Compound  Symmetry  Method  Calculated band gap [eV]
Cu<sub>3</sub>Ag<sub>3</sub>Sn<sub>2</sub>Sb<sub>2</sub>  Pm, monoclinic  AM05  0.00
MgY<sub>2</sub>Sc  P4mm, tetragonal  PBEsol  0.00